Simulation summary

CoIn2SnBi [P3m1] by HSE06 => computed VBM–CBM gap 0.00 eV
rhombohedral Al5PBi2Sb2 [R3m] by HSE06 => computed VBM–CBM gap 0.42 eV
LaCo2SiAs [I4mm] by mBEEF => N(E) within ~0.2 eV of EF 0.502 states/eV per atom, degree of spin polarisation around EF 1.08 %, largest on-site spin moment 0.883 μB
Au3N [Pm-3m] by HISS => computed VBM–CBM gap 1.53 eV
orthorhombic GeSn [Pmna] by HSE06 => average volume per atom 28.7 Å^3/atom
orthorhombic In4NSb3 [Pmm2] by PBEsol => average volume per atom 28.6 Å^3/atom
monoclinic Cd2Zn3Se3TeS [Cm] by PET-OMat-S (machine-learned potential) => enthalpy of formation -0.62 eV/atom
tetragonal ScRhAu2 [P4/mmm], -3% uniaxial strain along [110] by r2SCAN => softest optical mode frequency at q = 0 (negative if unstable) 91.70 1/cm
trigonal RuAu [P-3m1] by PBEsol => N(E) within ~0.2 eV of EF 0.782 states/eV per atom, average electron speed at the Fermi level 4.695 10⁵ m/s, arithmetic mean of the Voigt and Reuss shear moduli 66.80 GPa, E_VRH 182.2 GPa, elastic stiffness c11 405.7 GPa, elastic stiffness c12 188.4 GPa
tetragonal TiNiPd2 [P4/mmm], at 3 GPa by r2SCAN (remark: without LO-TO splitting) => highest optical phonon frequency at Γ 238 1/cm
orthorhombic W2PtIr [Amm2], on the lattice of W2PtAg by r2SCAN => N(E) within ~0.2 eV of EF 0.712 states/eV per atom
monoclinic K2HOCl [P2_1/m], +1% uniaxial strain along [001] by PBEsol+D3 => average volume per atom 20.0 Å^3/atom